First-principles data

Compound & Symmetry & Theory & Volume [Å³ per atom] \\
\hline
Ti2CN & No. 166 & CHGNet 0.3.0 (machine-learned potential) & 9.9 \\
Pb4Te3Se & No. 221 & DFT-LDA & 30.8 \\